We ran detailed balance with unit sticking on optB88-vdW//rev-vdW-DF2 on BH3/Mo(111) (remark: the same calculation in rev-vdW-DF2 missed its lab check on binding energies) and found that its base-10 logarithm of the desorption rate constant in s⁻¹ at 200 °C is -11.3, its base-10 logarithm of the desorption rate constant in s⁻¹ at 300 °C is -6.4 and its base-10 logarithm of the desorption rate constant in s⁻¹ at 400 °C is -3.0.
We ran rev-vdW-DF2 on *AlHF → *AlF + *H on Al3Ta(110) (Al-terminated) (remark: this method puts whole depositions too far uphill) and found that its ΔE of reaction with adsorbates at infinite separation is 0.71 eV.
When gaseous Ru(CO)3 (name: tricarbonylruthenium) is calculated with ωB97M-V//ωB97X-D3(BJ) (remark: not checked against measurements; unsure, as CCSD(T) disagrees), the first adiabatic ionization energy is 7.16 eV.
When the gas-phase reaction WF6 + Si(OOH)(OSiH3)3 → W(OOSi(OSiH3)3)F5 + HF (second reactant: a molecular model of a hydroperoxide; surface modeled: silica) is calculated with ωB97X-D3(BJ), the W–F bond distance (reacting bond, first reactant) is 1.84 Å, the Mayer bond order of the first reactant's reacting tungsten–fluorine bond is 1.09, the Hirshfeld charge of W in the first reactant is 0.99 e, the H–O bond length (reacting bond, second reactant) is 0.97 Å and the MBO(H–O) for the reacting bond in the second reactant is 0.96.